DFT results

Within r2SCAN+rVV10, the reaction N(g) → N(surface) on initially unpassivated molybdenum (110) surface with nitrogen adsorbed to an areal density of 10.7 atoms/nm² (surface unit cell of 0.84 nm²) (remark: this method missed its lab check; a rebuilt layer, which a real surface needn't reach) is found to have a ΔEr averaged over coverage from 0 to this value of -6.42 eV. The reaction HF(g) → HF(surface, split or whole) on AlN(10-10), with one NH2 on each top Al and one H on each top N, after adsorbing 1.1 HF per nm² (0.93 nm² cell) was studied in rev-vdW-DF2//r2SCAN+rVV10 (remark: not checked against measurements), where its ΔEr averaged over coverage from 0 to this value equals -1.74 eV. Within r2SCAN+rVV10, the reaction HCl(g) → HCl(surface, split or whole) on initially bare amorphous Al2O3, after adsorbing 7.2 HCl per nm² (1.11 nm² cell) (remark: not checked against measurements; a rebuilt layer, which a real surface needn't reach; one patch of a glass that a learned potential made) is found to have a ΔEr averaged over coverage from 0 to this value of -1.32 eV and an avg. reaction energy, initial coverage 5.4 nm⁻², final coverage as stated of -0.79 eV. Within r2SCAN+rVV10, the reaction H2O(g) → O(surface) + H2(g) on initially unpassivated aluminum (111) surface with oxygen adsorbed to an areal density of 3.6 atoms/nm² (surface unit cell of 0.83 nm²) (remark: this method missed its lab check) is found to have a ΔEr averaged over coverage from 0 to this value of -2.31 eV. The reaction HF(g) → HF(surface, split or whole) on a-SiO₂ (free OH termination) + 0.7 HF(ads)/nm² in a rearranged geometry (surface unit cell of 1.45 nm²) was studied in r2SCAN+rVV10 (remark: not checked against measurements; a rebuilt layer, which a real surface needn't reach; its edge-sharing tetrahedra may be unusually reactive; one patch of a glass that a learned potential made), where its ΔEr averaged over coverage from 0 to this value equals -2.35 eV. Within RPBE//r2SCAN+rVV10, the reaction HCl(g) → Cl(surface) + 1/2 H2(g) on initially unpassivated palladium (110) surface with chlorine adsorbed to an areal density of 7.0 atoms/nm² (surface unit cell of 0.86 nm²) (remark: r2SCAN+rVV10 missed its lab check; its electronic state is in doubt; r2SCAN+rVV10's magnetism here may be an artefact) is found to have a ΔEr averaged over coverage from 0 to this value of -0.31 eV. Within r2SCAN+rVV10, the reaction N(g) → N(surface) on initially bare Cu(111), after adsorbing 13.7 N per nm² (0.66 nm² cell) (remark: this method missed its lab check; a rebuilt layer, which a real surface needn't reach) is found to have a ΔEr averaged over coverage from 0 to this value of -3.83 eV. The reaction Cl(g) → Cl(surface) on monolayer MoS₂ + 2.9 Cl/nm² adsorbed (surface unit cell of 1.40 nm²) was studied in RPBE//r2SCAN+rVV10 (remark: not checked against measurements; a rebuilt layer, which a real surface needn't reach; this coverage is unstable against its neighbours, or a lower structure was missed), where its ΔEr averaged over coverage from 0 to this value equals -0.53 eV. The reaction HF(g) → HF(surface, split or whole) on initially bare Si0.5Ge0.5(100), with buckled dimers (p(2×2)), after adsorbing 1.6 HF per nm² (surface unit cell of 1.23 nm²) was studied in rev-vdW-DF2//r2SCAN+rVV10 (remark: r2SCAN+rVV10 missed its lab check on metals; one random arrangement of the alloy), where its ΔEr averaged over coverage from 0 to this value equals -2.36 eV and its avg. reaction energy, initial coverage 0.8 nm⁻², final coverage as stated equals -2.49 eV. Within HSE06//r2SCAN+rVV10, the reaction HF(g) → HF(surface, split or whole) on initially bare wurtzite ZnO(10-10), after adsorbing 8.9 HF per nm² (1.34 nm² cell) (remark: not checked against measurements; a rebuilt layer, which a real surface needn't reach) is found to have a ΔEr averaged over coverage from 0 to this value of -1.29 eV and an avg. reaction energy, initial coverage 6.0 nm⁻², final coverage as stated of -1.09 eV. The reaction O(surface) + 1/2 S2(g) → S(surface) + 1/2 O2(g) on initially bare anatase TiO2(101), after replacing 1.7 O per nm² by S (surface unit cell of 1.16 nm²) was studied in r2SCAN+rVV10 (remark: not checked against measurements), where its ΔEr averaged over coverage from 0 to this value equals 1.87 eV. The reaction 1/2 F2(g) → F(surface) on F-covered diamond(100) at 11.9 F atoms/nm², starting from the clean (2×1) symmetric-dimer surface (surface unit cell of 1.01 nm²) was studied in rev-vdW-DF2//r2SCAN+rVV10 (remark: r2SCAN+rVV10 missed its lab check on metals; r2SCAN+rVV10's magnetism here may be an artefact), where its ΔEr averaged over coverage from 0 to this value equals -3.65 eV and its avg. reaction energy, initial coverage 7.9 nm⁻², final coverage as stated equals -3.41 eV. The reaction HF(g) → HF(surface, split or whole) on (0001) surface of GaN, three quarters of its topmost gallium atoms capped by OH and the remainder by H₂O, following adsorption of 7.6 HF per square nanometer (surface unit cell of 1.05 nm²) was studied in rev-vdW-DF2//r2SCAN+rVV10 (remark: not checked against measurements; a rebuilt layer, which a real surface needn't reach; the polar slab has an unscreened field; the starting surface has a lower form), where its ΔEr averaged over coverage from 0 to this value equals -0.92 eV and its avg. reaction energy, initial coverage 5.7 nm⁻², final coverage as stated equals -0.95 eV. The reaction O(surface) + H2S(g) → S(surface) + H2O(g) on surface obtained from bare monoclinic HfO₂(-111) by removing 0.8 O per nm² and filling the vacated sites with S (surface unit cell of 1.31 nm²) was studied in HSE06//r2SCAN+rVV10 (remark: not checked against measurements), where its ΔEr averaged over coverage from 0 to this value equals -0.51 eV. The reaction O(surface) + 1/2 S2(g) → S(surface) + 1/2 O2(g) on initially bare bixbyite In2O3(111), after replacing 3.4 O per nm² by S (1.78 nm² cell) was studied in RPBE//r2SCAN+rVV10 (remark: not checked against measurements), where its ΔEr averaged over coverage from 0 to this value equals 0.59 eV. The reaction 1/2 H2(g) → H(surface) on surface formed by adsorbing H atoms on bare amorphous InGaZnO₄ at an areal density of 5.2 nm⁻² (surface unit cell of 1.16 nm²) was studied in rev-vdW-DF2//r2SCAN+rVV10 (remark: not checked against measurements; a rebuilt layer, which a real surface needn't reach; one patch of a glass that a learned potential made), where its ΔEr averaged over coverage from 0 to this value equals -0.58 eV and its avg. reaction energy, initial coverage 3.4 nm⁻², final coverage as stated equals -0.07 eV. Within r2SCAN+rVV10, the reaction 1/2 H2(g) → H(surface) on clean p(2×2)-reconstructed Si(100) surface with asymmetric (buckled) dimers after uptake of 13.5 H atoms/nm² (surface unit cell of 1.18 nm²) (remark: this method missed its lab check on metals; a rebuilt layer, which a real surface needn't reach) is found to have a ΔEr averaged over coverage from 0 to this value of -0.56 eV and an avg. reaction energy, initial coverage 10.2 nm⁻², final coverage as stated of 0.04 eV. The reaction HBr(g) → Br(surface) + 1/2 H2(g) on initially unpassivated RuAl(110) with bromine adsorbed to an areal density of 16.0 atoms/nm² (surface unit cell of 1.00 nm²) was studied in r2SCAN+rVV10 (remark: this method missed its lab check; a rebuilt layer, which a real surface needn't reach; r2SCAN+rVV10's magnetism here may be an artefact), where its ΔEr averaged over coverage from 0 to this value equals -0.98 eV. Within RPBE//r2SCAN+rVV10, the reaction HCl(g) → Cl(surface) + 1/2 H2(g) on initially bare β-Si3N4(10-10), after adsorbing 3.0 Cl per nm² (1.32 nm² cell) (remark: not checked against measurements; a rebuilt layer, which a real surface needn't reach) is found to have a ΔEr averaged over coverage from 0 to this value of -1.95 eV. The reaction 1/2 Cl2(g) → Cl(surface) on initially bare W(110), after adsorbing 7.1 Cl per nm² (0.85 nm² cell) was studied in RPBE//r2SCAN+rVV10 (remark: r2SCAN+rVV10 missed its lab check), where its ΔEr averaged over coverage from 0 to this value equals -2.18 eV and its avg. reaction energy, initial coverage 4.7 nm⁻², final coverage as stated equals -1.89 eV. The reaction O(surface) + F2(g) → 2 F(surface) + 1/2 O2(g) on MgO(100), bare before modification, with each of 0.7 O per nm² replaced by 2 F (surface unit cell of 1.41 nm²) was studied in RPBE//r2SCAN+rVV10 (remark: not checked against measurements), where its ΔEr averaged over coverage from 0 to this value equals -4.19 eV. Within r2SCAN+rVV10, the reaction 1/2 O2(g) → O(surface) on initially bare TiN(100), after adsorbing 16.8 O per nm² (0.71 nm² cell) (remark: not checked against measurements; a rebuilt layer, which a real surface needn't reach; the slab may be too thin) is found to have a ΔEr averaged over coverage from 0 to this value of -3.28 eV and an avg. reaction energy, initial coverage 11.2 nm⁻², final coverage as stated of -3.17 eV. Within r2SCAN+rVV10, the reaction H2S(g) → S(surface) + H2(g) on initially bare Ir(111), after adsorbing 3.9 S per nm² (0.76 nm² cell) (remark: this method missed its lab check) is found to have a ΔEr averaged over coverage from 0 to this value of -2.45 eV. The reaction HCl(g) → Cl(surface) + 1/2 H2(g) on initially unpassivated nickel (111) surface with chlorine adsorbed to an areal density of 6.4 atoms/nm² (surface unit cell of 0.62 nm²) was studied in RPBE//r2SCAN+rVV10 (remark: r2SCAN+rVV10 missed its lab check; its electronic state is in doubt), where its ΔEr averaged over coverage from 0 to this value equals -0.76 eV. The reaction F(g) → F(surface) on F/NiSi(010) (coverage 10.6 atoms nm⁻², clean starting surface, Pnma cell with b shortest) (surface unit cell of 1.13 nm²) was studied in r2SCAN+rVV10 (remark: not checked against measurements; a rebuilt layer, which a real surface needn't reach; the starting surface has a lower form), where its ΔEr averaged over coverage from 0 to this value equals -5.13 eV. Within RPBE//r2SCAN+rVV10, the reaction HBr(g) → Br(surface) + 1/2 H2(g) on initially bare Ru(0001), after adsorbing 11.9 Br per nm² (0.76 nm² cell) (remark: r2SCAN+rVV10 missed its lab check; a rebuilt layer, which a real surface needn't reach) is found to have a ΔEr averaged over coverage from 0 to this value of -0.41 eV. Within RPBE//r2SCAN+rVV10, the reaction 1/2 Cl2(g) → Cl(surface) on (100) face of cubic TaN carrying 1.3 adsorbed chlorine atoms per nm², with no adsorbates beforehand (surface unit cell of 0.77 nm²) (remark: not checked against measurements; the starting surface has a lower form) is found to have a ΔEr averaged over coverage from 0 to this value of -2.51 eV. The reaction 1/2 Cl2(g) → Cl(surface) on initially unpassivated platinum (110) surface with chlorine adsorbed to an areal density of 1.1 atoms/nm² (surface unit cell of 0.87 nm²) was studied in r2SCAN+rVV10 (remark: this method missed its lab check; its electronic state is in doubt; r2SCAN+rVV10's magnetism here may be an artefact), where its ΔEr averaged over coverage from 0 to this value equals -2.16 eV. The reaction HF(g) → HF(surface, split or whole) on reconstructed fluorinated (010) surface of β-Ga₂O₃, with F in terminal and bridging sites, following adsorption of 4.4 HF per nm² (surface unit cell of 1.37 nm²) was studied in r2SCAN+rVV10 (remark: not checked against measurements; a rebuilt layer, which a real surface needn't reach), where its ΔEr averaged over coverage from 0 to this value equals -1.17 eV and its avg. reaction energy, initial coverage 2.9 nm⁻², final coverage as stated equals -1.20 eV. The reaction 1/2 H2(g) → H(surface) on initially bare InP(110), after adsorbing 4.1 H per nm² (1.47 nm² cell) was studied in r2SCAN+rVV10 (remark: this method missed its lab check on metals), where its ΔEr averaged over coverage from 0 to this value equals -0.21 eV and its avg. reaction energy, initial coverage 2.7 nm⁻², final coverage as stated equals -0.28 eV. Within RPBE//r2SCAN+rVV10, the reaction 1/2 Br2(g) → Br(surface) on initially bare NiAl(110), after adsorbing 8.7 Br per nm² (0.92 nm² cell) (remark: r2SCAN+rVV10 missed its lab check) is found to have a ΔEr averaged over coverage from 0 to this value of -1.13 eV and an avg. reaction energy, initial coverage 4.3 nm⁻², final coverage as stated of -1.03 eV. Within rev-vdW-DF2//r2SCAN+rVV10, the reaction H(g) → H(surface) on rearranged form of bare C54-TiSi2(001), after adsorbing 11.5 H per nm² (surface unit cell of 1.57 nm²) (remark: not checked against measurements; a rebuilt layer, which a real surface needn't reach) is found to have a ΔEr averaged over coverage from 0 to this value of -2.59 eV.